We ran PBEsol+DMFT on Sc substituting for Fe (12-fold site) in Fe5Al8 in I-43m (1 in 10) and found that its largest local d moment surviving at long times in the paramagnet is 1.383 μB and its largest instantaneous d-electron local moment is 2.130 μB.
We ran r2SCAN+D3(BJ)-ATM+SOC on a (001)-oriented P3 W2 surface in C2/m (thickness t = 7.6 Å) and found that its electron work function is 4.73 eV.
We ran PBEsol+DMFT on Ge2 Mn1 Se4 in R-3m and found that its largest local d moment surviving at long times in the paramagnet is 3.875 μB and its largest instantaneous d-electron local moment is 4.005 μB.
When a neutral beryllium-on-silicon antisite defect in orthorhombic beryllium silicon nitride (cell size N_atoms = 32) is calculated with DFT (LDA), the theoretical maximum gap around the Fermi energy is 4.776 eV and the theoretical E_gap (HOMO-LUMO) is 0.000 eV.